[DFT-PBEsol] CoPd5 [P-62m], +1.5% biaxial strain in the (10-10) plane: density of states within about 0.2 eV of the Fermi energy = 1.393 states/eV per atom, spin polarization P close to the Fermi level = -70.11 %, highest spin moment of any atom = 2.232 Bohr magnetons, total energy per atom referenced to zero strain = 5.924 meV/atom, average in-plane normal stress (+ tensile, − compressive) = 4.524 GPa
[BEEF-vdW] B19 PdTi [Pmma, no. 51], (100) in-plane biaxial strain of +2.4%: density of states within about 0.2 eV of the Fermi energy = 1.395 states/eV per atom, ⟨vF⟩ = 2.529 10⁵ m/s, total energy per atom referenced to zero strain = 11.28 meV/atom, average in-plane normal stress (+ tensile, − compressive) = 4.717 GPa
[r²SCAN+SOC] trigonal Zn2Ni2NbTi [P-3m1, no. 164]: density of states within about 0.2 eV of the Fermi energy = 0.423 states/eV per atom
[DFT-PBEsol] L21 AlRu2Nb: density of states within about 0.2 eV of the Fermi energy = 0.082 states/eV per atom, directionally averaged bare plasma frequency = 1.604 eV, ⟨ρλ⟩ (orientational average) = 81.98 10⁻¹⁶ Ω m²
[DFT-r2SCAN] rhombohedral MoN [R3m, no. 160], with the lattice vectors of TiN: density of states within about 0.2 eV of the Fermi energy = 0.395 states/eV per atom, ⟨vF⟩ = 5.819 10⁵ m/s, directionally averaged bare plasma frequency = 6.216 eV, ab-plane unscreened plasma frequency = 7.128 eV, unscreened plasma frequency along c = 3.782 eV, ⟨ρλ⟩ (orientational average) = 7.881 10⁻¹⁶ Ω m²
[rSCAN] cubic Zn2AuZr [Fm-3m, no. 225], with the lattice vectors of TiAuZn2: density of states within about 0.2 eV of the Fermi energy = 0.439 states/eV per atom, ⟨vF⟩ = 5.001 10⁵ m/s
[LAK] cubic IrWGe [F-43m, no. 216]: density of states within about 0.2 eV of the Fermi energy = 0.758 states/eV per atom, ⟨vF⟩ = 3.619 10⁵ m/s, directionally averaged bare plasma frequency = 4.676 eV, ⟨ρλ⟩ (orientational average) = 9.763 10⁻¹⁶ Ω m²
[DFT-PBEsol] orthorhombic CoFe5 [Cmmm, no. 65]: density of states within about 0.2 eV of the Fermi energy = 0.802 states/eV per atom, spin polarization P close to the Fermi level = 28.56 %, highest spin moment of any atom = 2.467 Bohr magnetons
[DFT (LDA)] orthorhombic RhMn2B2 [Cmmm, no. 65], +3% [010]/[001] shear strain: density of states within about 0.2 eV of the Fermi energy = 0.934 states/eV per atom, spin polarization P close to the Fermi level = 6.74 %, highest spin moment of any atom = 2.153 Bohr magnetons
[WC] Pt3Au2 [P-3m1]: density of states within about 0.2 eV of the Fermi energy = 1.010 states/eV per atom
[PBEsol+U] tetragonal GaHg2AgO4 [I-42m, no. 121]: density of states within about 0.2 eV of the Fermi energy = 0.303 states/eV per atom
[optPBE-vdW] hexagonal Pt2B [P6_3/mmc, no. 194]: density of states within about 0.2 eV of the Fermi energy = 0.579 states/eV per atom
[DFT-r2SCAN] hexagonal Zn2Sb [P6_3/mmc, no. 194]: density of states within about 0.2 eV of the Fermi energy = 0.337 states/eV per atom, directionally averaged bare plasma frequency = 7.911 eV, ab-plane unscreened plasma frequency = 7.103 eV, unscreened plasma frequency along c = 9.318 eV, ⟨ρλ⟩ (orientational average) = 9.571 10⁻¹⁶ Ω m², in-plane ρ0 × λ (⊥ c) = 11.81 10⁻¹⁶ Ω m²
[rSCAN] TaRh2Al3 [P4mm], on the lattice of TaAg2Al3 (remark: doubtful: a control may not isolate what it is meant to, or may not be quite as described): density of states within about 0.2 eV of the Fermi energy = 0.430 states/eV per atom
[DFT-HSE06] rhombohedral Ge2MnSe4 [R-3m, no. 166], 1 GPa: density of states within about 0.2 eV of the Fermi energy = 0.268 states/eV per atom, spin polarization P close to the Fermi level = 32.03 %, highest spin moment of any atom = 4.218 Bohr magnetons
[DFT-HSE06] orthorhombic Sn7C [Amm2, no. 38]: density of states within about 0.2 eV of the Fermi energy = 0.223 states/eV per atom
[DFT-HSE06] Ca2Cu3 [Immm]: density of states within about 0.2 eV of the Fermi energy = 0.383 states/eV per atom
[DFT-PBEsol] tetragonal CuNi2Hf [I-4m2, no. 119]: density of states within about 0.2 eV of the Fermi energy = 0.281 states/eV per atom, ⟨vF⟩ = 5.672 10⁵ m/s, Hill shear modulus = 75.76 GPa, E_Hill = 200.0 GPa, elastic stiffness c11 = 253.9 GPa, elastic stiffness c12 = 176.8 GPa
[OFR2] CaLaPd2As2 [P-3m1]: density of states within about 0.2 eV of the Fermi energy = 0.281 states/eV per atom
[r²SCAN-L] tetragonal ZnIr2Si [P4/mmm, no. 123]: density of states within about 0.2 eV of the Fermi energy = 0.349 states/eV per atom
[DFT-PBEsol] tetragonal Al2NiPtIr2 [P4mm, no. 99]: density of states within about 0.2 eV of the Fermi energy = 0.758 states/eV per atom, Hill shear modulus = 98.89 GPa, E_Hill = 261.5 GPa, elastic stiffness c11 = 343.2 GPa, elastic stiffness c12 = 174.6 GPa, elastic stiffness c13 = 214.7 GPa
[PBEsol+SOC] Ti5Pd [P4/mmm]: density of states within about 0.2 eV of the Fermi energy = 1.274 states/eV per atom
[DFT-HSE06] trigonal TaSi2C3 [P3m1, no. 156], uniaxial [0001] strain of -1%: density of states within about 0.2 eV of the Fermi energy = 0.255 states/eV per atom, total energy per atom referenced to zero strain = 1.526 meV/atom, uniaxial stress σ (positive in tension) = -4.309 GPa
[TM] orthorhombic InTeS [Cmcm, no. 63], 3 GPa: density of states within about 0.2 eV of the Fermi energy = 0.208 states/eV per atom
[optB88-vdW] trigonal WTaS2Se2 [P3m1, no. 156]: density of states within about 0.2 eV of the Fermi energy = 0.456 states/eV per atom
[SCAN+rVV10] orthorhombic V5Ge [Cmmm, no. 65]: density of states within about 0.2 eV of the Fermi energy = 0.836 states/eV per atom
[LAK] tetragonal Zr2As [I4/mmm, no. 139], uniaxial [001] strain of -2%: density of states within about 0.2 eV of the Fermi energy = 0.585 states/eV per atom
[DFT-r2SCAN] rhombohedral SnTi2N [R-3m, no. 166]: density of states within about 0.2 eV of the Fermi energy = 0.687 states/eV per atom, ⟨vF⟩ = 3.990 10⁵ m/s
[DFT-PBEsol] hexagonal Al3Ru3W2 [P-6m2, no. 187], with the lattice vectors of W2Ru3Ir3: density of states within about 0.2 eV of the Fermi energy = 0.659 states/eV per atom
[rSCAN] orthorhombic RuIrW2 [Cmmm, no. 65]: density of states within about 0.2 eV of the Fermi energy = 0.726 states/eV per atom
[DFT-HSE06] tetragonal BiIn2Au2Sb [P-4m2, no. 115], (001) in-plane biaxial strain of +2%: density of states within about 0.2 eV of the Fermi energy = 0.313 states/eV per atom, total energy per atom referenced to zero strain = 6.296 meV/atom, average in-plane normal stress (+ tensile, − compressive) = 1.590 GPa
[DFT-r2SCAN] tetragonal CdZnO2 [P4/mmm, no. 123], ε = +3.6% along [001], all other strain components zero: density of states within about 0.2 eV of the Fermi energy = 0.050 states/eV per atom, total energy per atom referenced to zero strain = 9.652 meV/atom, uniaxial stress σ (positive in tension) = 6.928 GPa